We ran HSE on Rb substituting for K (6-fold site) in K2NaBP2 (C2/m) (1 in 12) and found that its calculated widest gap near the Fermi level is 2.453 eV and its calculated gap between filled and empty levels is 2.453 eV.

When Br incorporated on the Se sublattice in Cs4 Cu1 K1 O2 Se1 (P4/mmm, tetragonal) (on 1 of 4 sublattice sites) is calculated with LDA (remark: doubtful: it includes the strain energy of another functional's geometry), the substitution energy is -0.44 eV.

When a sheet of monoclinic VTe2 (C2/m) (2 layers) is calculated with rVV10 (remark: doubtful), the density of states within about 0.2 eV of the Fermi level is 0.715 states/eV per atom, the spin polarisation near the Fermi level is -10.91 % and the largest spin moment on one atom is 0.926 μB.

When the (110) surface of NbCu2Zn3 (P4/mmm) (8.0 Å film) is calculated with GAM, the density of states within about 0.2 eV of the Fermi level is 0.454 states/eV per atom.

When As substituting for O (5-fold site) in LaVO3 (Pnma) (1 in 24) is calculated with GGA-PBEsol (remark: not the ground state), the substitution energy is 6.71 eV.

When Nb1 O5 Ta1 (Cm, monoclinic) is calculated with HSE, the bulk modulus is 70 GPa.

We ran r²SCAN+D3(BJ) on a freestanding sheet of C2 F1 K1 O6 Pb2 (P63/mmc, hexagonal) (thickness of 2 layers) and found that its electron effective mass is 0.95 electron masses.

We ran GGA-PBEsol on Ge incorporated on the Ga sublattice (9-fold site) in Al1 Ga2 Sr2 (C2/m, monoclinic) (on 1 of 12 sublattice sites) and found that its density of states within about 0.4 eV of the Fermi level is 0.490 states/eV per atom.